Calculated properties

Al$_{2}$Ge$_{2}$O$_{7}$ [P$\bar{3}$1m] | HSE06 | calculated E$_{gap}$ 5.82 eV
RbY$_{3}$O$_{5}$(001) surface [Pnma], on: cation | r²SCAN (remark: with the NH3 split) | energy change upon NH$_{3}$ adsorption on a metal or metalloid ion -0.87 eV
Au$_{2}$SnTeS$_{2}$ [Imm2] | r2SCAN+rVV10 | net magnetic moment μ 0.00 μB per atom
Cu$_{3}$MgFe$_{2}$O$_{8}$ [R$\bar{3}$m] | r2SCAN+U | D$_{calc}$ 5.29 g/cm³ | energy above the lowest-energy combination of other phases 60 meV/atom | electronic DOS g(E$_{F}$) 0.24 per eV per atom
YBi$_{12}$Sc$_{11}$O$_{48}$ [C2] | r2SCANh | net magnetic moment μ 0.00 μB per atom
Zr$_{2}$CN [P4/mmm] | r²SCAN | D$_{calc}$ 6.89 g/cm³ | energy above the lowest-energy combination of other phases 9 meV/atom | cohesive energy E$_{c}$ 7.47 eV per atom | electronic DOS g(E$_{F}$) 0.24 per eV per atom
HfTa$_{3}$C$_{4}$ [Pm$\bar{3}$m] | r²SCAN | D$_{calc}$ 14.02 g/cm³ | energy above the lowest-energy combination of other phases 11 meV/atom | cohesive energy E$_{c}$ 8.39 eV per atom | electronic DOS g(E$_{F}$) 0.27 per eV per atom
CaLa$_{2}$PtO$_{6}$ [P2$_{1}$/c] | r2SCAN+rVV10 | bulk modulus B$_{0}$ 157 GPa
Zr$_{3}$InC$_{2}$ [P6$_{3}$/mmc] | r²SCAN | average volume per atom 16.6 Å³/atom
La$_{6}$MgSi$_{2}$ [P$\bar{6}$2m] | r²SCAN | net magnetic moment μ 0.00 μB per atom
Sc$_{4}$V$_{23}$FeGe$_{24}$ [C2] | PBEsol | D$_{calc}$ 6.88 g/cm³ | energy above the lowest-energy combination of other phases 7 meV/atom | electronic DOS g(E$_{F}$) 0.31 per eV per atom
AgAs$_{2}$ [P2$_{1}$/c] | the study of doping limits (r2SCAN, against HSE06's band edges) | n-type dopability limit below the conduction-band minimum (CBM) 0.21 eV | p-type Fermi level limit above E$_{v}$ -0.46 eV | lesser of the p-type doping limit above E$_{V}$ and the n-type doping limit below E$_{C}$ -0.46 eV